gaseous RuCl2(OH), name: dichloro(hydroxo)ruthenium; ωB97M-V//ωB97X-D3(BJ) (remark: a ground state's spin is unsure); ground-state spin multiplicity: 4
gaseous IrCl(NH2)⁻, anion of: amidochloroiridium; ωB97M-V//ωB97X-D3(BJ); ground-state spin multiplicity: 3
gaseous Fe(C2Me2)(CO)3⁺, cation of: (2-butyne)tricarbonyliron; ωB97M-V//ωB97X-D3(BJ) (remark: a ground state's spin is unsure); ground-state spin multiplicity: 4
gaseous Ti(CH3)Cl2; ωB97M-V//ωB97X-D3(BJ); ground-state spin multiplicity: 2
gaseous IrH3⁻, anion of: iridium trihydride; ωB97M-V//ωB97X-D3(BJ); ground-state spin multiplicity: 2
gaseous Se(OH)⁺, cation of: hydroxoselenium; ωB97M-V//ωB97X-D3(BJ); ground-state spin multiplicity: 3
gaseous GeF(NH2)2⁺, cation of: diamidofluorogermanium; ωB97M-V//ωB97X-D3(BJ); ground-state spin multiplicity: 1
gaseous InMeF⁻, anion of: fluoro(methyl)indium; ωB97M-V//ωB97X-D3(BJ); ground-state spin multiplicity: 1
gaseous In(PH3), name: (phosphine)indium; ωB97M-V//ωB97X-D3(BJ); ground-state spin multiplicity: 2
gaseous MnOF2, name: difluorooxomanganese; ωB97M-V//ωB97X-D3(BJ); ground-state spin multiplicity: 4
gaseous TeBr3⁻, anion of: tellurium tribromide; ωB97M-V//ωB97X-D3(BJ); ground-state spin multiplicity: 1
gaseous MoOCl(OtBu), name: (tert-butoxo)chlorooxomolybdenum; ωB97M-V//ωB97X-D3(BJ); ground-state spin multiplicity: 3
gaseous SiH(OH), name: hydrido(hydroxo)silicon; ωB97M-V//ωB97X-D3(BJ); ground-state spin multiplicity: 1
gaseous ReI6; ωB97M-V//PBE0-D3(BJ) (remark: spin-contaminated; a species has a lower, rearranged form); ground-state spin multiplicity: 2
gaseous CrO(OH)⁺, cation of: hydroxooxochromium; ωB97M-V//ωB97X-D3(BJ); ground-state spin multiplicity: 3
gaseous RhMe(CO)⁻, anion of: carbonyl(methyl)rhodium; ωB97M-V//ωB97X-D3(BJ); ground-state spin multiplicity: 2
gaseous SbI; ωB97M-V//PBE0-D3(BJ); ground-state spin multiplicity: 3
gaseous In(nacnac), nacnac: N,N'-dimethyl-2,4-pentanediiminato; ωB97M-V//PBE0-D3(BJ); ground-state spin multiplicity: 1
gaseous Co(allyl), name: (allyl)cobalt; ωB97M-V//ωB97X-D3(BJ); ground-state spin multiplicity: 3
gaseous RhCp(CO)2; ωB97M-V//PBE0-D3(BJ); ground-state spin multiplicity: 1
gaseous Mo(C2H4)(CO)3⁻, anion of: tricarbonyl(ethylene)molybdenum; ωB97M-V//ωB97X-D3(BJ); ground-state spin multiplicity: 2
gaseous BMe(PH3), name: methyl(phosphine)boron; ωB97M-V//ωB97X-D3(BJ) (remark: a ground state's spin is unsure); ground-state spin multiplicity: 3
gaseous PdO(OH), name: hydroxooxopalladium; ωB97M-V//ωB97X-D3(BJ); ground-state spin multiplicity: 4
gaseous V(OMe)⁻, anion of: methoxovanadium; ωB97M-V//ωB97X-D3(BJ); ground-state spin multiplicity: 4